According to a dielectric-dependent hybrid + spin-orbit coupling, β-Ga2O3/β-In0.25Ga1.75O3 on β-Al0.5In0.5GaO3(010) (remark: this method failed a lab check: barrier for holes) has a hole barrier from the first layer into the second of 0.0805 eV.
According to r2SCAN+rVV10, Mg(0001) (P6_3/mmc) on top of V3B2(201) (P4/mbm) has a work of separation of 2.55 J/m², a shortest distance across of 2.26 Å and a contact potential of -0.740 eV.
According to r2SCAN+rVV10, GdAlO3(001) (Pnma) on top of Ta2O5(100) (C2/c) has a work of separation of 1.42 J/m², a shortest distance across of 1.93 Å and an interface dipole of -1.05 eV.
According to r2SCAN+rVV10, CaO2(001) (I4/mmm) on top of InGaAs2(100) (P-4m2) [zincblende (110)], lattice match 2 has a work of separation of 0.835 J/m², a shortest distance across of 1.73 Å and an interface dipole of -0.188 eV.